Simulation summary

At the HSE06 level, the (10$\bar{1}$1) facet of Cu$_6$Pt (R$\bar{3}$m) (t$_{film}$ = 3.5 Å) (remark: doubtful: it includes the strain energy of another functional's geometry) shows a specific surface energy of 1.39 J/m^2.
At the vdW-DF3-opt1 level, the (11$\bar{2}$0) facet of InTi$_4$GeN$_2$ (P$\bar{6}$m2) (t$_{film}$ = 7.6 Å) (remark: doubtful: it includes the strain energy of another functional's geometry) shows a specific surface energy of 2.11 J/m^2.